GGA-PBEsol predicts that a (100) thin film of FePtNi (thickness ≈ 8 Å, indices referred to the ordered cell, Pd substituted for the outermost Fe) has a total magnetic moment per atom of 0.9 μB per atom.